DFT results

Cs3La2DySe6 [C2/m] by r2SCAN+rVV10 => CBM effective mass 0.54 m₀
C12H8BrCuN2 [P-1] by r2SCAN+rVV10 => CBM effective mass 8.10 m₀
monoclinic potassium holmium double tungstate by r2SCAN meta-GGA => CBM effective mass 4.00 m₀
Rb2SrPu2O7 [I4/mmm] by r2SCAN meta-GGA => CBM effective mass 7.60 m₀
CsRb2GdF6 [C2/m] by r2SCAN meta-GGA => CBM effective mass 0.55 m₀
C22H15ClN2 [P-1] by r2SCAN+rVV10 => CBM effective mass 13.00 m₀
ScMoO4 [Pbcn] by r2SCAN+U => CBM effective mass 2.40 m₀
Pb6CdTeO10 [C2221] by r2SCAN meta-GGA => CBM effective mass 0.42 m₀